DFT results

compound; space group; case; functional; remark; result
YCu2BiO2Se2; P4mm; Zr substituting for Y (Zr_{Y}), 1 out of 4; DFT (PBEsol); doubtful: the moment doesn't fit the electron count, so bands are partly filled on this k-mesh; "net spin magnetisation per cell 0.627 Bohr magnetons; largest on-site spin moment 0.133 Bohr magnetons"
HgSb2; I4_1/amd; -; r2SCAN+SOC; doubtful: it includes the strain energy of another functional's geometry; E_f 0.13 eV atom⁻¹
Fe2AgS3; Cmce; -; DFT (PBEsol); -; DOS near EF (about ±0.4 eV) 0.743 states/eV per atom
V5Cr4Ni; P4/mmm; -; DFT (PBEsol); -; DOS near EF (about ±0.2 eV) 1.038 states/eV per atom
Cs2In2As2O(010); C2/m; film 10.8 angstroms in thickness; HSE12; -; conduction band minimum below the vacuum level 2.54 eV
ScTa2Ga4; I4/mmm; -; DFT (PBEsol); -; V/N 17.0 Å^3/atom
Pd6CoAl2; Fmmm; -; PET-OMat-S (machine-learned potential); -; V/N 14.5 Å^3/atom
PdPtCo2Ge2; P4mm; neutral Co on the Pt site (Co_{Pt}), supercell size: 24 atoms; WC; -; "DOS near EF (about ±0.4 eV) 0.989 states/eV per atom; spin polarization ratio near the Fermi energy -51.67 %; net spin magnetisation per cell 6.037 Bohr magnetons; largest on-site spin moment 0.974 Bohr magnetons"